DFT results

According to transition-state theory on PBEsol, a lone rhodium adatom at a B step on Rh(111) whose edge has tantalum in every second site (remark: the same calculation in r2SCAN+rVV10 missed its lab check on barriers; the added element's arrangement is assumed; the prefactor is assumed, and may be tenfold off) has a rate constant k(25 °C) per path for descent of the step by the exchange mechanism of 2.8e+09 s⁻¹, a rate constant k(100 °C) per path for descent of the step by the exchange mechanism of 1.1e+10 s⁻¹ and a rate constant k(250 °C) per path for descent of the step by the exchange mechanism of 5.1e+10 s⁻¹.
At the transition-state theory on RPBE with PBEsol's prefactor level, a lone copper adatom at an A step on Cu(111) whose edge has ruthenium in every second site (remark: the same calculation in r2SCAN+rVV10 missed its lab check on barriers; the added element's arrangement is assumed; the prefactor is assumed, and may be tenfold off; only a scale, as the barrier is under 3 kT) shows a rate constant k(400 °C) per path for descent of the step by the exchange mechanism of 1.3e+11 s⁻¹.
According to transition-state theory on PBEsol with r2SCAN+rVV10's prefactor, a single Ir adatom at an A step (with a square microfacet), with Ta in every second site of its edge, of Ir(111) (remark: the same calculation in r2SCAN+rVV10 missed its lab check on barriers; the added element's arrangement is assumed; the prefactor is assumed, and may be tenfold off) has a rate constant k(25 °C) per path for descent of the step by the exchange mechanism of 1300 s⁻¹, a rate constant k(100 °C) per path for descent of the step by the exchange mechanism of 94000 s⁻¹, a rate constant k(250 °C) per path for descent of the step by the exchange mechanism of 1.2e+07 s⁻¹ and a rate constant k(400 °C) per path for descent of the step by the exchange mechanism of 1.9e+08 s⁻¹.
According to transition-state theory on RPBE with PBEsol's prefactor, a lone Ru adatom at a B step of Ru(0001) whose edge carries Al in every third site, the step having a triangular microfacet (remark: the same calculation in r2SCAN+rVV10 missed its lab check on barriers; functionals disagree on its spin; the added element's arrangement is assumed; the prefactor is assumed, and may be tenfold off) has a rate constant k(25 °C) per path for descent of the step by the exchange mechanism of 1.9e+07 s⁻¹, a rate constant k(100 °C) per path for descent of the step by the exchange mechanism of 2.1e+08 s⁻¹, a rate constant k(250 °C) per path for descent of the step by the exchange mechanism of 3.4e+09 s⁻¹ and a rate constant k(400 °C) per path for descent of the step by the exchange mechanism of 1.6e+10 s⁻¹.